crystal & symmetry & system & method & remark & result \\
\hline
trigonal O6 S1 Si1 Sr1 & P312 & - & r²SCAN+rVV10 & - & electron band mass 0.60 mₑ \\
tetragonal Cd1 Ga2 Zr1 & P4/mmm & - & PET-OMat-S (machine-learned potential) & without LO-TO splitting & highest optical phonon frequency at Γ 204 cm^-1 \\
NbVMo2 & Imm2 & - & PBEsol & - & near-Fermi-level density of states (DOS, window half-width ≈ 0.2 eV) 0.657 states/eV per atom; average band velocity magnitude at E_F 5.626 10⁵ m/s; G_H 84.86 GPa; Hill-averaged Young's modulus 227.0 GPa; direction-averaged ω_p 6.859 eV; direction-averaged ρλ 7.293 10⁻¹⁶ Ω m² \\
trigonal Al1 S3 Si1 & P-31m & - & r²SCAN+D4 & - & E_f -0.98 eV atom⁻¹ \\
monoclinic Ba2 O8 Sn3 & C2/m & +1.5% isotropic strain within the (001) plane & PBEsol & - & lowest Γ-point phonon frequency excluding acoustic modes (imaginary reported as negative) 94.36 cm^-1 \\
orthorhombic Al2 Nb1 O8 Ta1 & Immm & - & HSE06 & - & average volume per atom 10.3 A^3/atom \\
tetragonal Ca1 Ir1 Zr1 & P4/nmm & - & PBEsol & - & elastic modulus C33 86.27 GPa; elastic modulus C44 8.12 GPa; direction-averaged ω_p 3.469 eV; ab-plane unscreened plasma frequency 4.001 eV; c-axis Drude plasma frequency 2.022 eV; direction-averaged ρλ 13.32 10⁻¹⁶ Ω m² \\
tetragonal Mn2 Ni1 Si1 & P4/mmm & - & PBEsol & - & net magnetization 0.95 μB per atom \\